Simulation summary

At the rev-vdW-DF2 level, the band of the bend of OH bonded to Si (mixed with the motion of the slab's own bonds; one mode per cell) at the reacting site before the step O-HfCl3* + H2 → O-HfHCl2* + HCl (earlier: HfCl4 binds at O-H and loses Cl as HCl) on α-cristobalite SiO2(101) with 4.9 single silanols per nm² (1.6 nm² cell) (remark: such values missed their lab check in r2SCAN+rVV10; less sure, as it couples to atoms that were held) shows a harmonic wavenumber of 843 cm-1.